First-principles data

Ag₃Ca₂BaO₆ (space group C2/m), at the lattice parameters of BaSr₂Ag₃O₆ / optB88-vdW / average DOS within approximately ±0.4 eV of the Fermi level 0.183 states/eV per atom
Cu2ZnHfS4 (space group Pmn21) / GGA-PBEsol / calculated bandgap 1.4 eV
CuAg₇ (space group Fm3̄m) / EAM (force field) / polycrystalline longitudinal elastic wave velocity vl 3.934 km/s / aggregate shear-wave velocity VS 1.846 km/s / Debye temperature derived from elastic moduli 242.7 K
MnCN₂ (space group P6₃/mmc), at the lattice parameters of CoCN₂ / r2SCAN-L / average DOS within approximately ±0.2 eV of the Fermi level 0.381 states/eV per atom / spin polarization near EF -28.50 % / largest on-site spin moment 2.989 μ_B